First-principles data

| crystal | system | theory | remark | result |
|---|---|---|---|---|
| β-Si3N4(0001) with mixed NH2 (6.0 per nm²) and NH (6.0 per nm²) termination | reaction N-H* + MnCp2 → N-Mn(C5H5)* + CpH (first ligand exchange), 1.50 nm² cell | transition-state theory on rev-vdW-DF2//r²SCAN+rVV10 | r2SCAN+rVV10 missed its lab check on barriers | log10 of the rate constant of crossing the barrier in s⁻¹ (from the adsorbed state, 100 °C) -1.5; log10 of the rate constant of crossing the barrier in s⁻¹ (from the adsorbed state, 200 °C) 1.5; log10 of the rate constant of crossing the barrier in s⁻¹ (from the adsorbed state, 300 °C) 3.5; log10 of the rate constant of crossing the barrier in s⁻¹ (from the adsorbed state, 400 °C) 4.9 |
| α-cristobalite SiO2(101) with 4.9 NH2 per nm² | etch step (*O)3Si(NH2) + HCl(g) → (*O)2SiCl(NH2) + *OH (HCl breaking the Si-O back bond), 1.63 nm² cell | transition-state theory on HSE06-D3(BJ)//r²SCAN+rVV10 with a CCSD(T) cluster correction | r2SCAN+rVV10 missed its lab check on barriers; a higher saddle may lie on the way; a proton is already shared or passed in the adsorbed state; the surface is metastable, as it has a lower form | log10 of the rate constant of crossing the barrier in s⁻¹ (from the adsorbed state, 25 °C) -19.2; log10 of the rate constant of crossing the barrier in s⁻¹ (from the adsorbed state, 250 °C) -5.5; log10 of the rate constant of crossing the barrier in s⁻¹ (from the adsorbed state, 600 °C) 1.8 |
| Si(100)-(2×1), with one H on each dimer atom | reaction Si-H* + LaCp3 → Si-La(C5H5)2* + CpH (ligand exchange on a hydrogen-ended surface), 1.18 nm² cell | transition-state theory on r²SCAN+rVV10 | not checked against measurements; the products lie above the transition state | log10 of the rate constant of crossing the barrier in s⁻¹ (from the adsorbed state, 100 °C) -3.5; log10 of the rate constant of crossing the barrier in s⁻¹ (from the adsorbed state, 200 °C) -0.5; log10 of the rate constant of crossing the barrier in s⁻¹ (from the adsorbed state, 300 °C) 1.5; log10 of the rate constant of crossing the barrier in s⁻¹ (from the adsorbed state, 400 °C) 2.9 |